First-principles data

* CMoN4Ti4 (Imm2), +1.5% uniaxial strain along [010]: SevenNet-0 (machine-learned potential) E(ε) − E(0) 3.113 meV per atom, uniaxial stress σ (positive in tension) 6.678 GPa
* Al<sub>3</sub>P<sub>2</sub>As (P3m1, No. 156), -2.4% equibiaxial strain in (0001): PET-OMAD-S (machine-learned potential) E(ε) − E(0) 13.27 meV per atom, average in-plane stress (tensile positive) -4.277 GPa
* Bi<sub>2</sub>Se<sub>2</sub>Te, sheet, isotropic in-plane strain of -0.75%: PBE E(ε) − E(0) 1.043 meV per atom, avg. in-plane σ<sub>2D</sub> (tension > 0) -0.573 N/m
* GeFe2O4 (Fd-3m), +0.75% biaxial strain in the (111) plane: PET-OMat-S (machine-learned potential) E(ε) − E(0) 0.959 meV per atom, average in-plane stress (tensile positive) 1.815 GPa
* Ta<sub>2</sub>NbSi<sub>6</sub> (C222, No. 21), sheared by +6.75% between the [100] and [001] axes: PET-OMAD-S (machine-learned potential) E(ε) − E(0) 24.36 meV per atom, stress in shear 8.106 GPa
* ordered Cd<sub>0.5</sub>Zn<sub>0.5</sub>Se (P3m1, No. 156), +0.5% equibiaxial strain in (0001): PET-MAD-S 1.6 (machine-learned potential) E(ε) − E(0) 0.350 meV per atom, average in-plane stress (tensile positive) 0.445 GPa
* Pb5SSeTe3 (I4mm), -1.6% uniaxial strain along [001]: LDA E(ε) − E(0) 3.137 meV per atom, uniaxial stress σ (positive in tension) -2.290 GPa
* Cu<sub>2</sub>GaAlO<sub>4</sub> (P-3m1, No. 164), +1.2% equibiaxial strain in (10-10): LDA+U E(ε) − E(0) 4.194 meV per atom, average in-plane stress (tensile positive) 5.418 GPa
* cubic BP, uniaxial strain ε = -3% along [110]: GFN1-xTB (tight binding) E(ε) − E(0) 11.73 meV per atom, uniaxial stress σ (positive in tension) -10.71 GPa
* In5GaAlN7 (R3m), +2.4% biaxial strain in the (0001) plane: PBE E(ε) − E(0) 13.52 meV per atom, average in-plane stress (tensile positive) 5.993 GPa
* HgGaSn2O6 (R3), +3% biaxial strain in the (0001) plane, other dimensions held: CHGNet 0.3.0 (machine-learned potential) E(ε) − E(0) 17.13 meV per atom, average in-plane stress (tensile positive) 5.931 GPa
* W3MoO12 (P4/mmm), -2% uniaxial strain along [001]: PBEsol E(ε) − E(0) 11.87 meV per atom, uniaxial stress σ (positive in tension) -13.83 GPa